B2 ScRh: theory against experiment

Band gap
- calculated, LAK: 0.00 eV
- calculated, DFT (PBE): 0.00 eV
- calculated, optB88-vdW: 0.00 eV
- calculated, LDA+SOC: 0.00 eV
- calculated, DFT (PBEsol): 0.00 eV
- calculated, HSE06 hybrid DFT: 0.00 eV
- calculated, r2SCAN meta-GGA: 0.00 eV
- calculated, DFT-LDA: 0.00 eV
- calculated, MGGAC: 0.00 eV
- calculated, HISS: 0.00 eV
- calculated, rVV10: 0.00 eV
- calculated, PBEsol+SOC: 0.00 eV
- calculated, PBEsol+DMFT: 0.00 eV
- calculated, r2SCAN+rVV10: 0.00 eV
- experiment: 0 eV (CsCl type, a metal, no gap)

Debye temperature
- calculated, r2SCAN meta-GGA: 367.5 K
- calculated, PET-OMat-S (machine-learned potential): 391.1 K
- calculated, DFT (PBEsol): 367.7 K
- calculated, DFT-LDA: 364.1 K
- calculated, PET-OMAD-S (machine-learned potential): 340.1 K
- experiment: 409 K (CsCl type, calorimetric, extrapolated to 0 K)